| Crystal | Case | Theory | Remark | Result |
|---|---|---|---|---|
| amorphous In-Ga oxide (In:Ga = 1:1) | Ga atom (bonded to 5 O; 3.47 Å from the defect) at an O vacancy holding one H (charge -1; as H on metal; the missing O was bonded to 2 In and 2 Ga; nearest metals Ga at 2.3 Å, In at 2.3 Å, Ga at 2.5 Å, In at 2.7 Å and Ga at 2.8 Å) | HSE06 on r2SCAN geometries | such values missed their lab check; a learned potential made the glass; it may ionize in a larger cell; metals trap two of the electrons, and in HSE06 such forms are almost never as stable as charge +1 | ⁷¹Ga QCC (C_Q) -9.1 MHz |
| amorphous ternary oxide containing indium and gallium in a mole ratio of 1 to 5 | Ga atom (bonded to 5 O at 1.88 to 2.04 Å), melt-quench model no. 3, without defects | LAK on r2SCAN geometries | such values missed their lab check; a learned potential made the glass | ⁷¹Ga QCC (C_Q) 16.5 MHz |
| amorphous In-Ga-Zn oxide (In:Ga:Zn = 1:4:1) | Ga atom (bonded to 4 O; 2.60 Å from the defect) at interstitial H (charge -1; as a hydroxyl; nearest metals Ga at 2.3 Å, Zn at 2.6 Å, Ga at 2.6 Å, In at 2.8 Å and Zn at 2.9 Å) | LAK on r2SCAN geometries | such values missed their lab check; a learned potential made the glass; metals trap two of the electrons, and in HSE06 such forms are almost never as stable as charge +1; includes a lasting rearrangement of the glass | ⁷¹Ga QCC (C_Q) -19.8 MHz |
| amorphous In-Ga oxide (In:Ga = 1:2) | Ga atom (bonded to 4 O; 3.84 Å from the defect) at an O vacancy (charge 0; the missing O was bonded to 3 Ga; nearest metals Ga at 1.6 Å, Ga at 1.7 Å, Ga at 2.3 Å, Ga at 2.9 Å and Ga at 3.1 Å) | HSE06 on r2SCAN geometries | such values missed their lab check; a learned potential made the glass | ⁷¹Ga QCC (C_Q) 11.8 MHz |
| amorphous Ga-Zn oxide (Ga:Zn = 5:1) | Ga atom (bonded to 4 O at 1.81 to 1.86 Å) (the 2nd highest in coupling of 3 such), defect-free, quenched sample 8 | r2SCAN with semicore states | such values missed their lab check; a learned potential made the glass | ⁷¹Ga QCC (C_Q) 10.8 MHz |
| amorphous ternary oxide containing gallium and zinc in a mole ratio of 2 to 1 | Ga atom (bonded to 4 O at 1.84 to 1.88 Å), melt-quench model no. 5, without defects | r2SCAN with semicore states | such values missed their lab check; a learned potential made the glass | ⁷¹Ga QCC (C_Q) 36.2 MHz |
| amorphous In-Ga-Zn-O (In:Ga:Zn = 2:3:1) | Ga atom (bonded to 4 O; 2.70 Å from the defect) at interstitial H (charge -1; as a hydroxyl; nearest metals Zn at 2.4 Å, In at 2.5 Å, In at 2.5 Å, Ga at 2.7 Å and Ga at 2.7 Å) | r2SCAN | such values missed their lab check; a learned potential made the glass; metals trap two of the electrons, and in HSE06 such forms are almost never as stable as charge +1 | ⁷¹Ga QCC (C_Q) 11.6 MHz; electric-field-gradient (EFG) asymmetry η 0.64 |
| Ga₂O₃ in the amorphous phase | Ga atom (with a share of the trapped electrons; neighbours O at 1.89, 1.90 and 1.91 Å; nearest metal Ga at 2.43 Å; 1.56 Å from the defect) at an O vacancy (charge 0; the missing O was bonded to 3 Ga; nearest metals Ga at 1.4 Å, Ga at 1.6 Å, Ga at 2.3 Å, Ga at 3.1 Å and Ga at 3.6 Å) | r2SCAN | such values missed their lab check; a learned potential made the glass | ⁷¹Ga QCC (C_Q) 28.3 MHz; electric-field-gradient (EFG) asymmetry η 0.61 |